Crystal, Space group, Case, Method, Result
In₆MoO₁₂, R3̄, -, PBEsol+DMFT, largest lasting moment of a d shell in the paramagnet 0.000 μB; largest instantaneous moment of a d shell 1.550 μB
Co4Cu5Ni, P2/m, -, PBEsol+DMFT, largest lasting moment of a d shell in the paramagnet 1.192 μB; largest instantaneous moment of a d shell 1.685 μB; mass enhancement of the quasiparticles 3.285
Ta2MoS4Se2, P-6m2, "+3% biaxial strain in the (0001) plane, other dimensions held", PBEsol+DMFT, largest lasting moment of a d shell in the paramagnet 0.070 μB; largest instantaneous moment of a d shell 1.777 μB; mass enhancement of the quasiparticles 1.012
Nb₂SnReSe₈, Cm, -, PBEsol+DMFT, largest lasting moment of a d shell in the paramagnet 0.172 μB; largest instantaneous moment of a d shell 1.704 μB; mass enhancement of the quasiparticles 1.097
Ag₂CuInS₄, I4̄2m, (001)-plane biaxial strain: +0.8%, PBEsol+DMFT, largest lasting moment of a d shell in the paramagnet 0.028 μB; largest instantaneous moment of a d shell 0.453 μB; mass enhancement of the quasiparticles 1.006
ZrMoSn₂S₈, C2/m, -2.4% [100] uniaxial strain, PBEsol+DMFT, largest lasting moment of a d shell in the paramagnet 1.087 μB; largest instantaneous moment of a d shell 2.013 μB
CoAl2SeO8, Cmmm, -, PBEsol+DMFT, largest lasting moment of a d shell in the paramagnet 0.936 μB; largest instantaneous moment of a d shell 1.502 μB
Ir3PdNi4, Pmm2, -, PBEsol+DMFT, largest lasting moment of a d shell in the paramagnet 0.220 μB; largest instantaneous moment of a d shell 1.062 μB; mass enhancement of the quasiparticles 1.448
NbO, Pm3̄m, -, PBEsol+DMFT, largest lasting moment of a d shell in the paramagnet 0.123 μB; largest instantaneous moment of a d shell 1.580 μB; mass enhancement of the quasiparticles 1.133
Mn₂FeAl₂B₂, Cmmm, -, PBEsol+DMFT, largest lasting moment of a d shell in the paramagnet 0.361 μB; largest instantaneous moment of a d shell 1.886 μB; mass enhancement of the quasiparticles 1.510
FeCl₂F₆, R3̄, P = 6 GPa, PBEsol+DMFT, largest lasting moment of a d shell in the paramagnet 2.926 μB; largest instantaneous moment of a d shell 3.133 μB
CoCu₈, I4/mmm, -, PBEsol+DMFT, largest lasting moment of a d shell in the paramagnet 1.261 μB; largest instantaneous moment of a d shell 1.682 μB; mass enhancement of the quasiparticles 3.182
V₆NO, R3̄, in the unit cell of Ti₆NO, PBEsol+DMFT, largest lasting moment of a d shell in the paramagnet 0.507 μB; largest instantaneous moment of a d shell 2.024 μB; mass enhancement of the quasiparticles 1.649
WV₂C, Cmcm, -, PBEsol+DMFT, largest lasting moment of a d shell in the paramagnet 0.000 μB; largest instantaneous moment of a d shell 1.758 μB; mass enhancement of the quasiparticles 1.127
Co₃RhNi₂, P3m1, -, PBEsol+DMFT, largest lasting moment of a d shell in the paramagnet 0.847 μB; largest instantaneous moment of a d shell 1.648 μB; mass enhancement of the quasiparticles 2.168
SrFeBi₂O₆, R3, +1% [0001] uniaxial strain, PBEsol+DMFT, largest lasting moment of a d shell in the paramagnet 4.703 μB; largest instantaneous moment of a d shell 4.732 μB